DFT results

monoclinic HfO2, Si–O complex (Si_Hf–O_i) / HSE06 / net spin moment at charge +2 0 μ_B / net spin moment at charge +1 1 μ_B / net spin moment at charge 0 0 μ_B / net spin moment at charge -2 0 μ_B